* InNiSc2(110) surface [P4/mmm], 11.2 Å thin film: HSE06 (remark: doubtful: it includes the strain energy of another functional's geometry) E_surf 1.20 J m-2
* AlCuZr [P-62m]: PBEsol ΔHf -0.45 eV/atom